Computed values

According to LDA, ScYO4 [Cm] has a calculated E_g of 3.57 eV.